Simulation summary

Formula  Space group  Method  Shear elastic modulus [GPa]  Young's modulus E [GPa]
monoclinic Pd₇Ag₂Hg₃Te₄  P2/m  r2SCAN+rVV10  25  69
orthorhombic MgHfS₃  Fddd  r2SCAN  35  86
rhombohedral Sr₄Be₃Si₃F₂  R3m  r2SCAN  46.8  112
YB3  Pbam  PBE  111  267
CaAu4Cd2  I4/mmm  r2SCAN  26  71
FeGaF6  R-3  r2SCAN  44  91
orthorhombic Rb₂TiN₂  Ibam  r2SCAN+rVV10  16  42
monoclinic LiRhTe₄  P2₁/c  r2SCAN  35.1  86